First-principles data

Tl3SbO3 (space group R3m) | PBE | me*: 0.60 m_0
Rb2LiBiCl6 (space group P4/mmm) | PBE | me*: 0.24 m_0